Computed values

With mBEEF, we obtain for tetragonal CuRbCs<sub>4</sub>O<sub>2</sub>Se (P4/mmm, tetragonal) a volume of 36 A^3/atom.

With DFT (PBEsol), we obtain for monoclinic Pt<sub>2</sub>PbSrBa<sub>2</sub>O<sub>6</sub> (Cm, monoclinic) (-1.6% biaxial strain in the (010) plane) an E(ε) − E(0) of 5.499 meV/atom and a direction-averaged in-plane stress σ<sub>ip</sub> (positive for tension) of -3.511 GPa.

Calculations on TaCoIr2 (I-4m2) with r2SCAN meta-GGA yield a calculated E<sub>gap</sub> of 0.0 eV.

Calculations on monoclinic Cu<sub>2</sub>BaSiSe<sub>2</sub>Te<sub>2</sub> (C2, monoclinic) with DFT (PBEsol) (remark: without LO-TO splitting) yield a maximum zone-center phonon frequency (no LO-TO splitting) of 388 cm^-1.

With r2SCAN meta-GGA, we obtain for monoclinic dicadmium stannate (C2/m, monoclinic) a calculated E<sub>gap</sub> of 1.0 eV.

Calculations on rhombohedral Sn<sub>3</sub>ZrS<sub>8</sub> (R-3m, rhombohedral) with HSE06+D3(BJ) yield a calculated E<sub>gap</sub> of 1.2 eV.

Calculations on tetragonal zinc aluminum selenide (I-42m, tetragonal) (-1% biaxial strain in the (110) plane) with r2SCAN meta-GGA yield an E(ε) − E(0) of 1.676 meV/atom and a direction-averaged in-plane stress σ<sub>ip</sub> (positive for tension) of -1.139 GPa.

With DFT-LDA, we obtain for tetragonal Mn<sub>3</sub>Ge (I4/mmm, tetragonal) (+1% biaxial strain in the (100) plane) (remark: not the ground state) a DOS near E<sub>F</sub> (about ±0.2 eV) of 1.104 states/eV per atom, an average electron speed at the Fermi level of 2.121 10⁵ m/s, a spin polarisation in the vicinity of the Fermi level of 9.08 % and a maximum site-projected spin moment of 1.481 Bohr magnetons. Experiment gives unstrained Mn3Ge (D0_22, I4/mmm) an ordered moment of 1.9 μB (for Mn, 298 K, composition Mn3.4Ge, site II).

Calculations on Sr2SCl2 (R-3m) with r²SCAN+D3(BJ) yield a volume of 30 A^3/atom.

Calculations on rhombohedral Mg<sub>4</sub>RbSb<sub>3</sub> (R-3m, rhombohedral) with PET-MAD-S 1.6+D3(BJ) (machine-learned potential) yield a C<sub>44</sub> of 21.06 GPa, a Hill-averaged Poisson ratio of 0.230, an aggregate compressional wave velocity V<sub>P</sub> of 3.900 km/s, a transverse acoustic velocity v<sub>T</sub> in polycrystalline form of 2.310 km/s and a Debye temperature derived from elastic moduli of 243.7 K.

Calculations on KCdPO4 (I-4) with optB88-vdW (remark: doubtful) yield a m<sub>h</sub>* (harmonic average over directions) of 5.464 m_e.

With r2SCAN meta-GGA, we obtain for orthorhombic ZnGeN2 (Pna21) (+2.25% biaxial strain in the (001) plane) a static ε<sub>r</sub> of 11.

With DFT (PBEsol), we obtain for cubic NbFeF<sub>6</sub> (Fm-3m, cubic) a C<sub>44</sub> of 13.68 GPa, a maximum site-projected spin moment of 3.455 Bohr magnetons, a Hill-averaged Poisson ratio of 0.349, an aggregate compressional wave velocity V<sub>P</sub> of 6.029 km/s, a transverse acoustic velocity v<sub>T</sub> in polycrystalline form of 2.900 km/s and a Debye temperature derived from elastic moduli of 385.8 K.

With SG4, we obtain for rhombohedral trinickel carbide (R-3c, rhombohedral) (+2% biaxial strain in the (10-10) plane) a volume of 10 A^3/atom.

With DFT-LDA, we obtain for orthorhombic Ga<sub>2</sub>Al<sub>2</sub>SbAs<sub>3</sub> (Pmm2, orthorhombic) (+1.5% biaxial strain in the (001) plane) a lowest zone-center optical phonon frequency (negative if imaginary) of 52.74 cm^-1.

With BEEF-vdW, we obtain for rhombohedral SnCd<sub>3</sub>S<sub>3</sub>Se (R3m, rhombohedral) (remark: doubtful: it includes the strain energy of another functional's geometry) an E<sub>form</sub> of -0.5 eV per atom.

Calculations on orthorhombic Al<sub>2</sub>In<sub>2</sub>AsSb<sub>3</sub> (Pmm2, orthorhombic) with r2SCAN meta-GGA (remark: without LO-TO splitting) yield a maximum zone-center phonon frequency (no LO-TO splitting) of 329 cm^-1.

With DFT (PBEsol), we obtain for tetragonal Ag<sub>5</sub>F<sub>4</sub>Br (I4/m, tetragonal) an E<sub>form</sub> of -0.8 eV per atom.

Calculations on monoclinic InAl<sub>2</sub>GaAsBi<sub>3</sub> (Pm, monoclinic) (at 2 GPa) with HSE06 hybrid DFT yield a calculated E<sub>gap</sub> of 0.0 eV.

With r2SCAN meta-GGA, we obtain for orthorhombic Mn<sub>3</sub>FeB<sub>2</sub> (Fmm2, orthorhombic) (+2% biaxial strain in the (001) plane, other dimensions held) a mean nearest-neighbour distance of 2.131 Å, a minimum first-shell coordination distance d<sub>min</sub> of Mn of 2.168 Å and a longest Mn bond length in the first coordination shell of 2.723 Å.

Calculations on cubic AgPdHf<sub>2</sub> (Fm-3m, cubic) with HSE06 hybrid DFT yield a volume of 19 A^3/atom.

Calculations on SrMg5P4 (P-3m1) with r2SCAN meta-GGA yield an electron effective mass m* of 0.47 m_e.

With HSE06 hybrid DFT, we obtain for tetragonal CuCdLa<sub>2</sub> (P4/mmm, tetragonal) a calculated E<sub>gap</sub> of 0.0 eV.

Calculations on cubic MnAuPt<sub>6</sub> (Fm-3m, cubic) with AM05 (remark: not the ground state) yield a spin polarisation in the vicinity of the Fermi level of -8.56 % and a maximum site-projected spin moment of 4.034 Bohr magnetons.